Task: estimate the HISS result for P on O's site in α-quartz SiO2 (P3221) (net spin 0 μB at charge +5 and 1 μB at charge +4) (remark: it has rearranged away from the named sites; an unsure charge correction; one vibration describes it poorly; such values missed their lab check).
Answer: Huang Rhys factor (charge +5, from the geometry of charge +4) 40, effective phonon energy (charge +5, along the +5/+4 configuration coordinate) 41 meV, Huang Rhys factor (charge +4, from the geometry of charge +5) 130, effective phonon energy (charge +4, along the +5/+4 configuration coordinate) 23 meV and emission width at 0 K (electron capture at charge +5) 0.68 eV

Task: estimate the DFT (r2SCAN) result for Li on Hf's site in monoclinic HfO2 (P21/c) (net spin 0 μB at charge -1 and 1 μB at charge -2, in a metastable form at charge -2) (remark: one charge is never the lowest (negative U); one vibration describes it poorly; from an extrapolated curve; such values missed their lab check).
Answer: Huang Rhys factor (charge -1, from the geometry of charge -2) 26

Task: estimate the HISS result for Se<sub>N</sub> in β-Si<sub>3</sub>N<sub>4</sub> (on the N site with 3 Si neighbours at a mean 1.73 Å, net spin 0 μB at charge +1 and 1 μB at charge 0, in a metastable form at charge +1) (remark: one charge is never the lowest (negative U); one vibration describes it poorly; from an extrapolated curve; such values missed their lab check).
Answer: Huang Rhys factor (charge 0, from the geometry of charge +1) 59

Q: What does hybrid DFT (HSE06) give for Rh<sub>Al</sub> in alpha-Al<sub>2</sub>O<sub>3</sub> (No. 167) (net spin 2 μB at charge -2 and 1 μB at charge -3) (remark: one charge is never the lowest (negative U); one vibration describes it poorly; from an extrapolated curve; such values missed their lab check)?
A: The Huang Rhys factor (charge -3, from the geometry of charge -2) is 45.